{"formula": "(101) face of alpha-cristobalite SiO2 carrying 4.9 hydroxyls per square nanometre as single silanols", "case": "N atom (in AlClH2N; bonded to 2 H and Al; accepting an H bond from O) of the adsorbed product of the step O-AlCl2* + NH3 → O-AlCl(NH2)* + HCl (earlier: AlCl3 monomer binds at O-H and loses Cl as HCl), coverage 0.61 per nm²", "xc": "r²SCAN ΔSCF on r²SCAN+rVV10 geometries", "remark": "its lab check passed, but had no case like this; the product may have lower forms", "core-level N 1s binding energy (from the vacuum level of the adsorbate-free surface, calibrated to one measured line) [eV]": 404.25}
{"formula": "InGaZnO4 (amorphous, quench rate = 3 K/ps)", "case": "Ga atom (bonded to 4 O; 2.99 Å from the defect) at an O vacancy holding one H (charge -1; as H on metal; the missing O was bonded to 2 In and 1 Zn; nearest metals In at 1.8 Å, In at 1.8 Å, Zn at 2.0 Å, Ga at 3.0 Å and Ga at 3.4 Å)", "xc": "HSE06 on r²SCAN geometries", "remark": "such values missed their lab check; a learned potential made the glass; metals trap two of the electrons, and in HSE06 such forms are almost never as stable as charge +1; the sign means little, as η is near 1", "quadrupole coupling C_Q of ⁷¹Ga [MHz]": 17.6}
{"formula": "atomic fluorine adsorbed on ruthenium (0001) with iodine preadsorbed at 5.9 atoms/nm²", "case": "1.02 nm² cell", "xc": "r²SCAN+rVV10//rev-vdW-DF2", "remark": "the same calculation in rev-vdW-DF2 missed its lab check on clean surfaces", "adsorption energy (negative if bound) [eV]": -4.20, "change in adsorption energy from the clean surface (positive if weaker) [eV]": 0.01}
{"formula": "(100)-oriented silicon with 10.2 × 10¹⁴ chlorine atoms/cm² added to its bare p(2×2) asymmetric-dimer surface", "case": "one impact of a neutral 25 eV Ar atom, incident along the normal, aimed at a point 0.1 Å from the middle of the widest gap between the top atoms, on a line that passes 0.29 Å from Cl 1.1 Å below the top and 0.60 Å from Si 3.0 Å below the top, slab at 0 K, depths below the host's highest atom, negative above it", "xc": "r²SCAN molecular dynamics", "remark": "one trajectory, not a mean", "kinetic energy of the slab (at 1.2 fs) [eV]": 0.00, "kinetic energy of the slab (at 7.1 fs) [eV]": 0.00, "kinetic energy of the slab (at 13.1 fs) [eV]": 0.02, "kinetic energy of the slab (at 19.4 fs) [eV]": 0.71, "kinetic energy of the slab (at 24.2 fs) [eV]": 4.87, "kinetic energy of the slab (at 34.3 fs) [eV]": 17.77}
{"formula": "monoclinic HfO2", "case": "H_i-Ba_Hf pair, charge -1, C1 symmetry, local vibrational mode: the highest of 2, mainly a stretch of O-H", "xc": "r2SCAN meta-GGA", "share of the mode's kinetic energy (on the defect's H)": 0.94, "share of the mode's kinetic energy (on an O 0.97 Å from the defect's H)": 0.06}